With r²SCAN, we obtain for In<sub>2</sub>TeO<sub>6</sub> in Pnnm (remark: without LO-TO splitting) a top zone-centre optical mode of 746 cm^-1.
With r2SCAN + SOC, we obtain for n-type conduction in Be<sub>5</sub>Pt in F-43m (remark: The undoped crystal's own electrons and holes change the coefficient by 10 μV/K or more up to 10¹⁹ per cm³ at 300 K, up to 10²⁰ at 600 K and up to 10²¹ at 900 K, and the second set's often at heavier doping and lower temperature too. Those values, of which some even have their sign reversed, hang on the gap, and on giving electrons and holes the same relaxation time. HSE06 gives these bands a gap of 0.31 eV) a maximum PF/τ at 300 K of 25 ×10¹⁰ W/(m K² s), a maximum PF/τ at 600 K of 69 ×10¹⁰ W/(m K² s) and a maximum PF/τ at 900 K of 93 ×10¹⁰ W/(m K² s).
With r2SCAN + SOC, we obtain for electrons in Hf3ZrO8 in P1 a maximum PF/τ at 300 K of 12 ×10¹⁰ W/(m K² s), a maximum PF/τ at 600 K of 28 ×10¹⁰ W/(m K² s) and a maximum PF/τ at 900 K of 37 ×10¹⁰ W/(m K² s).
With r²SCAN, we obtain for In<sub>6</sub>TeO<sub>12</sub> in R-3 an average second-order on-site IFC of In atoms of 253 N/m, an average second-order on-site IFC of Te atoms of 694 N/m and an average second-order on-site IFC of O atoms of 209 N/m.
With r²SCAN, we obtain for CdAg<sub>2</sub>SiS<sub>4</sub> in Pmn2<sub>1</sub> a VBM shift per unit temperature at 300 K excluding lattice expansion of 0.18 meV/K, a VBM ZPR (fixed lattice) of 54 meV and a valence band edge shift at 300 K (fixed lattice) of 89 meV.
With r2SCAN + SOC, we obtain for free holes in RbH<sub>5</sub>P<sub>2</sub>O<sub>8</sub> in C2/c (remark: The holes are so heavy that they may hop rather than move in bands, which the calculation assumes) a maximum PF/τ at 300 K of 4.7 ×10¹⁰ W/(m K² s), a maximum PF/τ at 600 K of 4.8 ×10¹⁰ W/(m K² s) and a maximum PF/τ at 900 K of 5.0 ×10¹⁰ W/(m K² s).
Calculations on free holes in Al<sub>2</sub>AuCuTe<sub>4</sub> in I-4 with HSE06 + SOC yield a thermopower at 900 K for a doping level of 1e+18 cm⁻³ of 630 μV/K, a thermopower at 900 K for a doping level of 1e+19 cm⁻³ of 432 μV/K, a thermopower at 900 K for a doping level of 1e+20 cm⁻³ of 244 μV/K and a thermopower at 900 K for a doping level of 1e+21 cm⁻³ of 103 μV/K.
Calculations on Ca2InAlS5 in Cmc21 with r²SCAN yield a powder d<sub>eff</sub> of 2.93 pm/V, a maximum second-order NLO coefficient d for co-polarized fundamental and SH waves of 5.06 pm/V and a Miller δ of 0.032 pm/V.
Calculations on ThRh2 in P63/mmc with r²SCAN (remark: without LO-TO splitting) yield a top zone-centre optical mode of 146 cm^-1.
With r2SCAN + SOC, we obtain for electrons in arsenopyrite-type RuSbTe in P21/c (remark: The undoped crystal's own electrons and holes change the coefficient by 10 μV/K or more up to 10¹⁸ per cm³ at 600 K and up to 10¹⁹ at 900 K, and the second set's often at heavier doping and lower temperature too. Those values, of which some even have their sign reversed, hang on the gap, and on giving electrons and holes the same relaxation time. r2SCAN usually makes a gap too narrow. HSE06 gives these bands a gap of 1.05 eV) a maximum PF/τ at 300 K of 16 ×10¹⁰ W/(m K² s), a maximum PF/τ at 600 K of 39 ×10¹⁰ W/(m K² s) and a maximum PF/τ at 900 K of 54 ×10¹⁰ W/(m K² s).
Calculations on Al<sub>2</sub>Se<sub>3</sub> in Imm2 with r2SCAN+rVV10 yield a specific heat c<sub>v</sub> at 298 K of 0.384 J/(g K).
With HSE06 + SOC, we obtain for n-type conduction in Ba<sub>2</sub>CaB<sub>2</sub>O<sub>6</sub> in C2/m a thermopower at 900 K for a doping level of 1e+18 cm⁻³ of -611 μV/K, a thermopower at 900 K for a doping level of 1e+19 cm⁻³ of -414 μV/K, a thermopower at 900 K for a doping level of 1e+20 cm⁻³ of -223 μV/K and a thermopower at 900 K for a doping level of 1e+21 cm⁻³ of -78 μV/K.
With r2SCAN and r2SCAN+rVV10, we obtain for MgCu<sub>2</sub>SiTe<sub>3</sub>S in Cm (remark: signs depend on the cell's orientation) a bare electronic contribution to r<sub>42</sub> of -3.55 pm/V, a bare electronic contribution to r<sub>23</sub> of -3.81 pm/V, a bare electronic contribution to r<sub>51</sub> of 2.06 pm/V, a bare electronic contribution to r<sub>13</sub> of 2.37 pm/V, a bare electronic contribution to r<sub>33</sub> of -1.43 pm/V and a bare electronic contribution to r<sub>53</sub> of 0.77 pm/V.
With r2SCAN and r2SCAN+rVV10, we obtain for Cd<sub>4</sub>TeSe<sub>3</sub> in Pmm2 a refractive index n<sub>a</sub> (E ∥ a) of 2.623, a refractive index for polarisation parallel to the b-axis of 2.616 and an index of refraction for c-polarized light of 2.614.
With r2SCAN + SOC, we obtain for electrons in the conduction band of beryllium cadmium tin phosphide BeCdSn2P4 in No. 82 a thermopower at 300 K for a doping level of 1e+18 cm⁻³ of -410 μV/K, a thermopower at 300 K for a doping level of 1e+19 cm⁻³ of -220 μV/K, a thermopower at 300 K for a doping level of 1e+20 cm⁻³ of -79 μV/K and a thermopower at 300 K for a doping level of 1e+21 cm⁻³ of -51 μV/K.
With r2SCAN + SOC, we obtain for holes in BaLa2Se4 in I-42d a thermopower at 600 K for a doping level of 1e+18 cm⁻³ of 688 μV/K, a thermopower at 600 K for a doping level of 1e+19 cm⁻³ of 490 μV/K, a thermopower at 600 K for a doping level of 1e+20 cm⁻³ of 301 μV/K and a thermopower at 600 K for a doping level of 1e+21 cm⁻³ of 131 μV/K.